compound  symmetry  system  theory  E_vac − EF [eV]
Bi2Pt2ScLu (11-20) surface  R3m, #160  9.3 Å film  GGA-PBE  3.77